Within r2SCAN, hexagonal Ti$_{3}$Fe$_{3}$BeSi$_{2}$ (P$\bar{6}$2m) is found to have a volume of 13 A^3/atom.
monoclinic In$_{2}$Ge$_{3}$N$_{4}$ (P2$_{1}$/m) was studied in r2SCAN, where its volume equals 16 A^3/atom.
monoclinic Ti$_{5}$Ge (C2/m) (no spin) was studied in r2SCAN, where its volume equals 17 A^3/atom.
orthorhombic Pd$_{3}$B$_{2}$ (Pmn2$_{1}$) was studied in r2SCAN, where its volume equals 12 A^3/atom.